DFT results

With rSCAN, we obtain for LiCa2AlSe4 (I-4) a hole mass (harmonic mean over directions) of 2.012 m_e.
Calculations on W3MoO12 (Pmmm) (-1.6% biaxial strain in the (010) plane) with DFT (r2SCAN) (remark: doubtful) yield a hole mass (harmonic mean over directions) of 1.647 m_e.
With DFT (PBEsol), we obtain for B7NP6 (I-4m2) (+3% (001) biaxial strain, out-of-plane dimension fixed) a hole mass (harmonic mean over directions) of 0.338 m_e, an energy relative to the unstrained cell of 25.30 meV/atom and a mean in-plane stress, positive in tension of 12.05 GPa.
With LMBJ, we obtain for NaBa2Sr2B3N6 (Fmmm) (lattice parameters set to NaSr2Pb2B3N6 values) (remark: doubtful) a hole mass (harmonic mean over directions) of 0.812 m_e.
With TASK, we obtain for CTe2 (P42/mnm) a hole mass (harmonic mean over directions) of 0.783 m_e.
Calculations on LaZnGeI (R-3m) with rev-vdW-DF2 yield a hole mass (harmonic mean over directions) of 0.421 m_e.
Calculations on Na2TlPO4 (I-42m) with DFT (r2SCAN) (remark: doubtful) yield a hole mass (harmonic mean over directions) of 0.877 m_e.
With BLYP+D3(BJ), we obtain for C9H6AuClN3PS3 (P-1) (under 6 GPa) a hole mass (harmonic mean over directions) of 1.460 m_e.
With hybrid DFT (HSE06), we obtain for mercury(II) selenide (HgSe) (P3_221) ([1-100] axis strained by +2.4%, remaining dimensions unchanged) (remark: doubtful: two programs disagree under PBEsol) a hole mass (harmonic mean over directions) of 1.263 m_e. In experiments on unstrained HgSe (zinc blende, F-43m), the hole mass is 0.78 m_e (single value).
With rVV10, we obtain for C8H4Cl2N2 (C2/c) (under 1 GPa) a hole mass (harmonic mean over directions) of 1.630 m_e.
With hybrid DFT (HSE06), we obtain for Cs2AlGaC4O12 (P-1) (remark: doubtful) a hole mass (harmonic mean over directions) of 4.807 m_e.
With DFT (r2SCAN), we obtain for disodium disulfide (NaS) (Cmce) ([100]–[010] shear strain: +2.25%) (remark: doubtful: it relaxed to a cell whose proportions differ from the given one's by over 8%) a hole mass (harmonic mean over directions) of 1.745 m_e, an energy relative to the unstrained cell of 0.806 meV/atom and a shear stress of 0.445 GPa.
Calculations on K2ZrTiO6 (Cm) (+1.6% uniaxial strain along [100]) with DFT (r2SCAN) (remark: doubtful) yield a hole mass (harmonic mean over directions) of 4.687 m_e.
Calculations on LiRhSe2 (P-3m1) with LDA (VWN) yield a hole mass (harmonic mean over directions) of 1.022 m_e.
Calculations on B6As5Sb (Pm) (-3% (100) biaxial strain, out-of-plane dimension fixed) with GLLB-SC yield a hole mass (harmonic mean over directions) of 0.238 m_e.
Calculations on C5H6N2O5 (P-1) with MGGAC yield a hole mass (harmonic mean over directions) of 2.249 m_e.
Calculations on LiCd2InSe4 (I-42m) (+3% (001) biaxial strain, out-of-plane dimension fixed) with DFT (r2SCAN) yield a hole mass (harmonic mean over directions) of 0.417 m_e, an energy relative to the unstrained cell of 12.35 meV/atom and a mean in-plane stress, positive in tension of 2.278 GPa.
With mBJ, we obtain for CaMg5As4 (P-3m1) a hole mass (harmonic mean over directions) of 0.312 m_e.
With SCAN+rVV10, we obtain for Sr6TeS4Se (C2/m) (under 1 GPa) a hole mass (harmonic mean over directions) of 0.532 m_e.
Calculations on InAl5N6 (P3m1) (-3% (0001) biaxial strain, out-of-plane dimension fixed) with DFT (PBEsol) yield a hole mass (harmonic mean over directions) of 0.773 m_e, an energy relative to the unstrained cell of 31.22 meV/atom and a mean in-plane stress, positive in tension of -15.58 GPa.
Calculations on phosphoryl tribromide (POBr3) (Aem2) with r2SCAN+D3(BJ) (remark: doubtful) yield a hole mass (harmonic mean over directions) of 2.140 m_e.
With DFT (r2SCAN), we obtain for calcium pyrotantalate (Ca2Ta2O7) (Fd-3m) a hole mass (harmonic mean over directions) of 1.700 m_e.
With DFT-LDA, we obtain for Ba2Pd2TeSeO12 (C2) (lattice parameters set to Ca2Pd2TeSeO12 values) a hole mass (harmonic mean over directions) of 2.156 m_e.
With DFT (r2SCAN), we obtain for Al3Ga3S6TeSe2 (Cm) (under biaxial strain of +3% in the (001) plane) a hole mass (harmonic mean over directions) of 0.881 m_e, an energy relative to the unstrained cell of 10.13 meV/atom and a mean in-plane stress, positive in tension of 2.290 GPa.